Computed values

1. Zn2FeSbO6 (R3): r2SCAN+U energy above the ground-state hull 21 meV atom⁻¹, density ρ 6.31 g/cm3, formation enthalpy with spin-orbit coupling -1.684 eV atom⁻¹
2. RbCoCl3 (P63/mmc): r2SCAN+U+rVV10 energy above the ground-state hull 0.0 meV atom⁻¹, density ρ 3.37 g/cm3
3. BaSr2Hf2O7 (I4/mmm): r²SCAN energy above the ground-state hull 12 meV atom⁻¹, atomization energy per atom 6.71 eV atom⁻¹, density ρ 7.21 g/cm3, formation enthalpy with spin-orbit coupling -3.526 eV atom⁻¹
4. BiSc(BO3)2 (R-3): r²SCAN energy above the ground-state hull 0.0 meV atom⁻¹, atomization energy per atom 6.21 eV atom⁻¹, density ρ 5.41 g/cm3, formation enthalpy with spin-orbit coupling -2.578 eV atom⁻¹
5. V2Te9 (C2/c): r2SCAN+rVV10 energy above the ground-state hull 89 meV atom⁻¹, atomization energy per atom 3.16 eV atom⁻¹, density ρ 5.97 g/cm3, formation enthalpy with spin-orbit coupling -0.205 eV atom⁻¹
6. Bi2OS2 (Cmc21): r²SCAN energy above the ground-state hull 33 meV atom⁻¹, atomization energy per atom 3.37 eV atom⁻¹, density ρ 7.28 g/cm3, formation enthalpy with spin-orbit coupling -0.557 eV atom⁻¹
7. Ba2Ta2O7 (Cmcm): r²SCAN energy above the ground-state hull 14 meV atom⁻¹, atomization energy per atom 6.92 eV atom⁻¹, density ρ 7.64 g/cm3, formation enthalpy with spin-orbit coupling -3.290 eV atom⁻¹
8. CuCoF6 (C2/m): r2SCAN+U+rVV10 energy above the ground-state hull 44 meV atom⁻¹, density ρ 4.35 g/cm3